Within r2SCAN, the (10-11) surface of MgZr2 in R-3m (ending in Zr over Mg) is found to have an outer atoms move out from slab middle (Zr) of -0.27 Å.
Within r2SCAN, the (101̄0) CaZnSn surface in P6₃mc, No. 186 (a half-occupied layer of Ca termination above ZnSn) is found to have a work function of 2.3 eV.
A dilute solid solution of tantalum in YCu₂ in Imma, No. 74 was studied in r2SCAN (remark: it replaces Y), where its heat of solution at saturation equals 1.62 eV and its change of volume equals -11.6 Å³ per solute atom.
Within r²SCAN+U, the (10-11) surface of Sc3MoO6 in R-3 (ending in half a plane of Mo over O) is found to have an empty surface states below conduction bottom of 0.70 eV and a tensile surface stress averaged over directions of -0.3 N/m.